DFT results

MS-B86bl gives antimony at the indium position in Bi2Te3-type In2Te3 (1-in-14 replacement) (remark: doubtful: it includes the strain energy of another functional's geometry) a substitution energy of -0.10 eV.
r²SCAN+rVV10 gives nitrogen at the oxygen position (next to 2 Zr) in Ba3Zr2TaO9 (P-3m1) (1-in-18 replacement) a substitution energy of 2.83 eV.
r²SCAN+rVV10 gives Hf substituting for V (site 1 of 4) in ZrTi3V8 (P3m1) (1 in 24) a substitution energy of 0.78 eV.
DFT (r2SCAN) gives indium at the gallium position in YCu4Ga (Cmmm) (1-in-6 replacement) a substitution energy of 0.66 eV.
DFT-LDA predicts that mercury at the zinc position (14-fold site) in Cu4Zn8Sn (C2/m) (1-in-16 replacement) (remark: doubtful: it includes the strain energy of another functional's geometry) has a substitution energy of 0.26 eV.
PET-OMat-S (machine-learned potential) predicts that mercury at the indium position in RhCu2In (P4/mmm) (1-in-8 replacement) has a substitution energy of 0.90 eV.
r²SCAN+SOC gives aluminum at the silicon position (site 1 of 6) in PdNi2Si3 (P4mm) (1-in-24 replacement) (remark: doubtful: it includes the strain energy of another functional's geometry) a substitution energy of -0.89 eV.
MACE-MPA-0 (machine-learned potential) predicts that platinum at the palladium position (next to 8 Pd and 4 Sn) in Pd2AgSn (P4/mmm) (1-in-16 replacement) has a substitution energy of 0.14 eV.
DFT (r2SCAN) gives phosphorus at the sulfur position (site 2 of 2) in Y4GaAsS2 (P2/m) (1-in-8 replacement) a substitution energy of 1.05 eV.
r²SCAN+rVV10+SOC predicts that Mo substituting for W (next to 2 Se and 4 Te) in a sheet of W2SeTe3 (1 in 12) (remark: doubtful: it includes the strain energy of another functional's geometry) has a substitution energy of -0.70 eV.
DFT (r2SCAN) gives germanium at the aluminum position in SrGa3Al4 (P4/mmm) (1-in-16 replacement) (remark: doubtful) a substitution energy of 0.49 eV.
hybrid DFT (HSE06) gives tantalum at the zirconium position in MgZrPtAg (F-43m) (1-in-8 replacement) (remark: doubtful: it includes the strain energy of another functional's geometry) a substitution energy of 1.35 eV.
PET-OMAD-S (machine-learned potential) predicts that scandium at the yttrium position in Y2Pt3CuGa4 (C222) (1-in-6 replacement) has a substitution energy of 0.60 eV.
TPSS gives germanium at the beryllium position in β-BeO (1-in-16 replacement) (remark: doubtful: it includes the strain energy of another functional's geometry) a substitution energy of 6.77 eV.
DFT (r2SCAN) predicts that zinc at the germanium position in Sr3Ga2GeSi (C2) (1-in-5 replacement) has a substitution energy of 1.33 eV.
DFT (r2SCAN) predicts that potassium at the calcium position in ilmenite-type CaSnO3 (1-in-6 replacement) has a substitution energy of 5.68 eV.
DFT (r2SCAN) gives lanthanum at the barium position in Ba2SrS3 (P-3m1) (1-in-18 replacement) (remark: doubtful) a substitution energy of 0.21 eV.
DFT (r2SCAN) predicts that cobalt at the zinc position in stannite-type Cu2ZnGeTe4 (1-in-4 replacement) (remark: doubtful: two programs disagree under PBEsol) has a substitution energy of 0.94 eV.
DFT (PBEsol) gives silicon at the titanium position in Sn2TiO4 (P42/mbc) (1-in-4 replacement) a substitution energy of 1.71 eV.
MACE-MPA-0 (machine-learned potential) predicts that Sc substituting for Hf (site 2 of 2) in SrHf3As4 (P63/mmc) (1 in 18) has a substitution energy of -0.74 eV.
SevenNet-l3i5 (machine-learned potential) predicts that Bi substituting for Se (site 1 of 2) in Cu3PS2Se2 (Pmn21) (1 in 8) has a substitution energy of 0.71 eV.
SevenNet-0 (machine-learned potential) predicts that Bi substituting for Se in ZrPtS2Se2 (P-3m1) (1 in 8) (remark: doubtful: it includes the strain energy of another functional's geometry) has a substitution energy of -0.14 eV.
hybrid DFT (HSE06) predicts that germanium at the aluminum position in CaAl2B2O7 (R32) (1-in-8 replacement) has a substitution energy of 6.40 eV.
DFT (r2SCAN) predicts that Ga substituting for Fe in cubic perovskite SrFeO3 (Pm-3m) (1 in 7) has a substitution energy of -0.38 eV.
PET-OMat-S+D3(BJ) (machine-learned potential) predicts that nitrogen at the arsenic position in chalcopyrite CdGeAs2 (I-42d) (1-in-16 replacement) has a substitution energy of 0.67 eV.
DFT (PBEsol) predicts that silver at the magnesium position (site 1 of 2) in ordered Mg0.5Hg0.5S (P1) (1-in-8 replacement) has a substitution energy of 3.54 eV.
DFT (PBEsol) predicts that barium at the yttrium position (site 2 of 2) in CaY2ZrO6 (R3) (1-in-8 replacement) has a substitution energy of 4.70 eV.
DFT (PBEsol) predicts that zirconium at the niobium position in NbPt (P4/mmm) (1-in-16 replacement) has a substitution energy of -0.44 eV.
DFT (PBEsol) predicts that Nb substituting for Ti in Ti2Ni2Ag (P4/mbm) (1 in 12) has a substitution energy of 0.65 eV.
DFT (PBEsol) predicts that manganese at the iron position in RbFeS2 (Immm) (1-in-8 replacement) has a substitution energy of -0.28 eV.
DFT (r2SCAN) gives rhodium at the scandium position in NaCl-type ScSe (1-in-16 replacement) (remark: doubtful) a substitution energy of 1.28 eV.
r²SCAN+SOC gives indium at the magnesium position in MgZrPtPd (F-43m) (1-in-8 replacement) a substitution energy of 0.15 eV.